First-principles data

Formula; Case; Method; Remark; Result
Zr(0001) in contact with β-silicon nitride-type Si₃N₄(101̄0); -; r²SCAN+rVV10 with HSE06 band edges; -; electron barrier 2.93 eV
Ge(001) with a LaOs₂ overlayer; -; r²SCAN with HSE06 band edges; this method failed its lab check; "electron barrier 0.35 eV; hole barrier 0.30 eV"
R3̄m Y₂C(0001) on a P3m1 CuScS₂(112̄0) substrate; -; r²SCAN+rVV10 with HSE06 band edges; this method failed a lab check: a barrier's change between two metals on one substrate; "electron barrier 0.28 eV; hole barrier 1.57 eV"
In segregated on the Si site at the C49-TiSi₂(010)/Si(001) contact interface; sheet concentration of 1.69×10¹⁴ atoms/cm²; HSE06 hybrid DFT; "a nearly equal site gives another shift; an idealized interface; the same calculation in r2SCAN failed its lab check"; "electron barrier 0.75 eV; hole barrier 0.40 eV"
Cmcm Pd3Te2(010) on R-3m NaTmS2(10-14); -; r²SCAN+rVV10 with HSE06 band edges; "this method failed a lab check: a barrier's change between two metals on one substrate; 4f levels left out"; "electron barrier 1.41 eV; hole barrier 1.76 eV"
CdTe(110) with a RuAl overlayer; -; r²SCAN with HSE06 band edges; "this method failed a lab check: a barrier's change between two contacts on one III–V crystal; this method failed a lab check: a barrier's change between two nitrides or other such compounds on Si or Ge"; "electron barrier 0.35 eV; hole barrier 0.90 eV"
Si(111) with a LuSi overlayer, with segregated Ga; -; r²SCAN with HSE06 band edges; this method failed its lab check; "electron barrier 0.56 eV; hole barrier 0.55 eV"
Si(111) with a NiB overlayer; -; r²SCAN with HSE06 band edges; this method failed its lab check; "electron barrier 0.58 eV; hole barrier 0.54 eV"
monolayer arsenene on Re(0001); -; r²SCAN+rVV10 with HSE06 band edges; this method failed a lab check: a barrier's change between two contacts, against spectra; "electron barrier 0.697 eV; hole barrier 1.407 eV"
Fm-3m TiN(100) on Pnma MgB4(001); -; r²SCAN+rVV10 with HSE06 band edges; this method failed a lab check: a barrier's change between two metals on one substrate; "electron barrier 0.89 eV; hole barrier -0.22 eV"
AlN(101̄0) with a V₃Sb overlayer; -; r²SCAN with HSE06 band edges; this method failed its lab check; "electron barrier 1.99 eV; hole barrier 3.62 eV"
Cr(110) in contact with SnO(001); -; r²SCAN+rVV10 with HSE06 band edges; -; electron barrier -0.15 eV